Simulation summary

When an atomically thin sheet of W₂Se₃S (space group Cm) (1L) is calculated with r²SCAN+D3(BJ), the formation energy per atom is -0.61 eV atom⁻¹. When Sc₃Al₂N₅ (space group Immm) is calculated with LDA (remark: doubtful: it includes the strain energy of another functional's geometry), the formation energy per atom is -1.96 eV atom⁻¹. When an atomically thin sheet of MoW₂S₃Te₃ is calculated with PBE, the formation energy per atom is -0.42 eV atom⁻¹. We ran r2SCAN on Fe₃Ni₅B₄ (space group Pm) (remark: doubtful: it includes the strain energy of another functional's geometry) and found that its formation energy per atom is -0.22 eV atom⁻¹. When TaWTe4 (space group Cm) is calculated with LDA (remark: doubtful: it includes the strain energy of another functional's geometry), the formation energy per atom is -0.18 eV atom⁻¹. We ran PET-MAD-S 1.6 (machine-learned potential) on MgCd₂SeTe₂ (space group P3m1) and found that its formation energy per atom is -0.83 eV atom⁻¹. We ran PET-MAD-S 1.6 (machine-learned potential) on Ga2NAs (space group P3m1) and found that its formation energy per atom is -0.17 eV atom⁻¹. We ran BLYP on LaIrSi₃ (space group I4mm) (remark: doubtful: it includes the strain energy of another functional's geometry) and found that its formation energy per atom is -0.63 eV atom⁻¹. We ran PET-OMat-S (machine-learned potential) on Sn₂Ge₃ (space group Cm) and found that its formation energy per atom is 0.05 eV atom⁻¹. We ran WC on AlTaO4 (space group C2/m) (remark: doubtful: it includes the strain energy of another functional's geometry) and found that its formation energy per atom is -2.97 eV atom⁻¹. When an atomically thin sheet of SnBiSbTe₄ (space group R3m) (1L) is calculated with LDA, the formation energy per atom is -0.14 eV atom⁻¹. We ran PET-OMat-S (machine-learned potential) on Ti2VMoSi8 (space group C222) and found that its formation energy per atom is -0.52 eV atom⁻¹. When a sheet of HgSnSe3 (space group P3m1) (1 layer) is calculated with PBEsol+D3 (remark: doubtful: it includes the strain energy of another functional's geometry), the formation energy per atom is -0.12 eV atom⁻¹. When Nb₃WC₄ (space group Pm3̄m) is calculated with LDA, the formation energy per atom is -0.45 eV atom⁻¹. We ran PBE on rhombohedral BiAlO₃ and found that its formation energy per atom is -2.08 eV atom⁻¹. When Li5Bi (space group R32) is calculated with vdW-DF-cx (remark: doubtful: it includes the strain energy of another functional's geometry), the formation energy per atom is -0.27 eV atom⁻¹. We ran LAK on PdTa₂S₄Te₂ (space group Cm) (remark: doubtful: it includes the strain energy of another functional's geometry) and found that its formation energy per atom is -0.69 eV atom⁻¹. We ran PBEsol on HfSe2 (space group P21/c) and found that its formation energy per atom is -1.21 eV atom⁻¹. We ran SevenNet-0 (machine-learned potential) on an atomically thin sheet of Sn₄S₃O and found that its formation energy per atom is -0.60 eV atom⁻¹. We ran PBEsol on HfZrSi₂O₈ (space group I4̄m2) and found that its formation energy per atom is -3.21 eV atom⁻¹. We ran PBE+D3 on In₇As₂Sb₅ (space group R3m) (remark: doubtful: it includes the strain energy of another functional's geometry) and found that its formation energy per atom is -0.15 eV atom⁻¹. When In₃GaS₆ (space group R3) is calculated with rVV10 (remark: doubtful: it includes the strain energy of another functional's geometry), the formation energy per atom is -0.65 eV atom⁻¹. When Sr2N (space group R-3m) is calculated with LDA (remark: doubtful: it includes the strain energy of another functional's geometry), the formation energy per atom is -1.00 eV atom⁻¹. When In₃Al₂As₂P₃ (space group Cm) is calculated with LDA (remark: doubtful: it includes the strain energy of another functional's geometry), the formation energy per atom is -0.32 eV atom⁻¹.